Computed values

| formula | symmetry | method | remark | highest Γ-point phonon frequency [1/cm] |
|---|---|---|---|---|
| tetragonal intermetallic SrIr₄In₆ | I4̄2m | PET-OMat-S (machine-learned potential) | without LO-TO splitting | 200 |
| hexagonal lanthanum rhodium phosphide LaRhP | P6₃/mmc | PBEsol | without LO-TO splitting | 322 |
| orthorhombic strontium platinum hydride SrPtH₄ | Immm | PET-OMat-S+D3(BJ) (machine-learned potential) | without LO-TO splitting | 2071 |
| tetragonal magnesium manganese silicide MgMnSi | P4/nmm | r²SCAN | doubtful; without LO-TO splitting | 357 |
| trigonal intermetallic Sr₂RhGa₆ | P3̄m1 | PBEsol | without LO-TO splitting | 209 |
| monoclinic Ga₃Al₂As₄Sb | Cm | PBEsol | without LO-TO splitting | 357 |
| monoclinic lanthanum zirconium niobium nitride LaZrNbN₃ | P2₁/m | PET-OMAD-S (machine-learned potential) | without LO-TO splitting | 585 |
| monoclinic PdCo₃SiGe₃ | Cm | PBEsol | without LO-TO splitting | 458 |
| rhombohedral gold indium antimonide Au₃In₃Sb | R3̄ | MACE-MPA-0 (machine-learned potential) | without LO-TO splitting | 133 |
| tetragonal intermetallic LaYAgAl | P4mm | SevenNet-0 (machine-learned potential) | without LO-TO splitting | 191 |
| hexagonal intermetallic Co₂PdNi | P6̄m2 | r²SCAN | without LO-TO splitting | 272 |
| tetragonal Ag₂TeI₄ | I4/m | PBEsol | without LO-TO splitting | 144 |